DFT results

formula	symmetry	system	theory	total energy per atom referenced to zero strain [meV/atom]	avg. in-plane stress (+ = tension) [GPa]
wurtzite InAs	P63mc	(0001) in-plane biaxial strain of -1.5%	GFN1-xTB (tight binding)	3.393	-1.298